First-principles data

[optB88-vdW] CoAl4(001) surface (space group I4/m, No. 87), 5.7 Å film (remark: doubtful: it includes the strain energy of another functional's geometry): surface energy = 1.26 J/m2
[GGA-PBEsol] ZrTa2Ga9(100) surface (space group C2/m, No. 12), 20.7 Å film: surface energy = 1.43 J/m2
[PET-OMAD-S (machine-learned potential)] Pb2SSe(010) surface (space group C2/m, No. 12), 6.3 Å film: surface energy = 0.62 J/m2
[MEAM (force field)] L11 CoPt(11-20) surface, 5.3 Å film: surface energy = 2.31 J/m2
[r²SCAN] MoCo2B4 (space group Immm), (001) surface, 12.3 Å film: surface energy = 2.54 J/m2
[GGA-PBE] ScAlN2 (space group P-6m2), (11-20) surface, 3.5 Å film (remark: doubtful: it includes the strain energy of another functional's geometry): surface energy = 1.32 J/m2
[GGA-PBEsol] NiCu2(110) surface (space group C2/m, No. 12), 9.9 Å film (remark: doubtful: it includes the strain energy of another functional's geometry): surface energy = 2.17 J/m2
[GGA-PBE] PNbS4(100) surface (space group I-4, No. 82), 11.3 Å film (remark: doubtful: it includes the strain energy of another functional's geometry): surface energy = -0.18 J/m2
[SevenNet-0 (machine-learned potential)] In3PSb2(010) surface (space group Imm2, No. 44), 13.4 Å film: surface energy = 0.28 J/m2
[SevenNet-l3i5 (machine-learned potential)] theta-aluminium oxide(001) surface, 11.0 Å film: surface energy = 1.39 J/m2 [measured: Al2O3 (phase not stated): mean surface energy 0.905 J/m² (face)]
[r²SCAN+rVV10] WPSb(010) surface (space group Cmc2_1, No. 36), 12.1 Å film (remark: doubtful: it includes the strain energy of another functional's geometry): surface energy = 1.24 J/m2
[GGA-PBE] Au (space group Fm-3m), (111) surface, 18.8 Å film (remark: doubtful: it includes the strain energy of another functional's geometry): surface energy = 0.70 J/m2 [measured: Au (Fm-3m): mean surface energy 1.4 J/m² (solid-vapor)]
[PET-OMat-S (machine-learned potential)] C14 HfAl2 (space group P63/mmc), (10-10) surface, 13.5 Å film: surface energy = 1.61 J/m2
[GGA-PBEsol] Pt2Mo-type VNi2(100) surface, 5.0 Å film: surface energy = 3.02 J/m2
[MACE-MPA-0 (machine-learned potential)] GeSiO4 (space group Cmmm), (100) surface, 15.3 Å film: surface energy = 1.13 J/m2
[GGA-PBEsol] PtPdTe4(010) surface (space group C2/m, No. 12), 8.1 Å film: surface energy = 0.82 J/m2
[GGA-PBEsol] CoCu2Ti(110) surface (space group P4mm, No. 99), 4.3 Å film: surface energy = 1.80 J/m2
[GGA-PBE] HfZr(11-20) surface (space group P-6m2, No. 187), 9.5 Å film (remark: doubtful: it includes the strain energy of another functional's geometry): surface energy = 1.73 J/m2
[LDA] monoclinic ZrO2 (space group P21/c), (010) surface, 5.2 Å film: surface energy = 2.72 J/m2 [measured: ZrO2 (monoclinic, P21/c): mean surface energy 2.9 J/m² (surface enthalpy, hydrated surface, averaged over facets, calorimetry on nanoparticles)]
[GGA-PBE] Mn3Pt(0001) surface (space group P6_3/mmc, No. 194), 7.9 Å film (remark: doubtful: it includes the strain energy of another functional's geometry): surface energy = 2.61 J/m2
[GGA-PBE] NiSi2 (space group Fm-3m), (110) surface, 13.5 Å film: surface energy = 1.10 J/m2
[GGA-PBEsol] chalcopyrite AGS(110) surface (space group I-42d, No. 122), 8.0 Å film: surface energy = 0.44 J/m2
[LAK] orthorhombic calcium dichloride(010) surface (space group Pnnm, No. 58), 19.2 Å film (remark: doubtful: it includes the strain energy of another functional's geometry): surface energy = 0.39 J/m2
[PET-MAD-S 1.6 (machine-learned potential)] CsCl-type ZrOs(110) surface, 7.0 Å film: surface energy = 2.65 J/m2